DFT results

| Compound | Case | Method | Remark | Result |
|---|---|---|---|---|
| gas-phase dissociative ionization e⁻ + Zn(OSiMe3)2 → Zn(OSiMe3) + OSiMe3⁺ (rearranged) + 2 e⁻ | - | PBE0-D3(BJ)//ωB97X-D3(BJ) | not checked against measurements | minimum energy thermochemically required for the reaction at 0 K 10.30 eV |
| a-InGaZnO4 (cooling rate 270 K/ps) | O atom (bonded to 1 In and 3 Zn; 3.93 Å from the defect) at interstitial H (charge -1; as a hydroxyl; nearest metals Ga at 2.3 Å, Ga at 2.3 Å, Zn at 2.4 Å, Zn at 2.5 Å and In at 3.2 Å) | LAK on r2SCAN geometries | such values missed their lab check; a learned potential made the glass; metals trap two of the electrons, and in HSE06 such forms are almost never as stable as charge +1; includes a lasting rearrangement of the glass | ¹⁷O quadrupole coupling C_Q (eQV_zz/h) 2.53 MHz |
| amorphous SiO2 with 4.1 OH per nm², carrying the product of O-H* + RuCp2 → O-Ru(C5H5)* + CpH | reaction Ru(C5H5)* + H2 → RuH* + CpH, 1.45 nm² cell | r2SCAN+rVV10 | a structure isn't fully relaxed; one patch of a glass that a learned potential made; the precursor's own reaction is doubtful; the slab has a lower form | H–C separation at the saddle point for the bond that forms 1.10 Å; Ru–H separation at the saddle point for the bond that forms 1.58 Å; transition-state distance of the cleaved H-H bond 3.10 Å; smallest of the 5 scissile ruthenium–carbon bond distances at the transition state 2.12 Å; longest of the 5 scissile Ru–C bond lengths in the TS geometry 2.52 Å; lower bound on the imaginary frequency of the transition state 257 cm⁻¹ |
| O vacancy in the near-interface region of SiO2 on polar-face GaN | 4.4 Å deep in a-SiO2 on Ga-face GaN (0001), interface 1, 2 Si neighbours, Fermi level at the GaN valence-band maximum, chemical potential from the O2 molecule | r²SCAN | one site in one model; not checked against measurements | formation energy of the 0 charge state 5.85 eV |